Calculated properties

1. product-side complex along the gas-phase abstraction path from TiI4 + GeH3 to TiI3 + GeH3I, doublet: ωB97X-D3(BJ) distance between the Ti and I atoms whose bond is broken in the reaction 2.73 angstrom, titanium-iodine bond order from Mayer analysis for the bond that the reaction breaks 0.60, separation of the germanium and iodine atoms between which the reaction forms a bond 2.54 angstrom, germanium-iodine bond order from Mayer analysis for the bond that the reaction forms 0.87